Simulation summary

Calculations on NiTa₄P (I422, #97) (substrate: quartz(0001)) with r2SCAN yield a strain at the best simple match to quartz(0001) of 1.5 % and a smallest cell that fits quartz(0001) within 2% of 21 Å².